Simulation summary

crystal	symmetry	system	method	mean outward shift of the defect site's first shell of neighbours [Å]	largest shift of a host atom [Å]
trigonal BaZnS2O8	P-3	neutral V_{S}, 36-atom host supercell	HSE	-0.211	0.295
alpha-Li7VN4	-	neutral N_{Li} (next to 4 Li, 4 N and 2 V), 48-atom host supercell	GGA-PBEsol	0.046	0.543
monoclinic K2TiS3	C2/c	neutral V_{S} (6-fold site), 24-atom host supercell	r²SCAN	0.410	1.083
tetragonal CaIn6Sn	P4/mmm	neutral V_{Ca}, 32-atom host supercell	r²SCAN	-0.144	0.236
SrZrN2	R-3m	neutral Sr vacancy, 52-atom cell	r²SCAN	0.121	0.153
monoclinic WTi8CrC10	C2/m	neutral V_{Ti} (site 2 of 4), 40-atom host supercell	r²SCAN	0.066	0.072
rhombohedral Y2Sc5InN8	R3m	neutral V_{Y} (site 2 of 2), 48-atom host supercell	r²SCAN	0.165	0.173
monoclinic CaMnGe2O7	C2	neutral Mn_{Ge}, 33-atom host supercell	HSE	-0.007	0.261
tetragonal HfZnGa6	P4/mmm	neutral Zn_{Hf}, 32-atom host supercell	GGA-PBEsol	-0.019	0.043
GeSi7	I-42m	neutral Si vacancy (site 2 of 3), 32-atom cell	r²SCAN	-0.077	0.107
cubic ZrRuIrAl	F-43m	neutral V_{Al}, 32-atom host supercell	r²SCAN	0.050	0.058
rhombohedral In7GaAs5Sb3	R3m	neutral In_{As} (site 2 of 5), 48-atom host supercell	r²SCAN	0.099	0.185
InGaAlP3	Pm	neutral In vacancy (site 1 of 2), 24-atom cell	r²SCAN	-0.054	0.248
monoclinic Ba4PdSeI2	P2/m	neutral Se_{I} (site 1 of 2), 32-atom host supercell	r²SCAN	-0.206	0.210
A15 W3Si	Pm-3n	neutral V_{W}, 32-atom host supercell	r²SCAN	-0.046	0.140
tetragonal Fe2CrCSn	P4/mmm	neutral Fe_{Cr}, 30-atom host supercell	r²SCAN	-0.076	0.076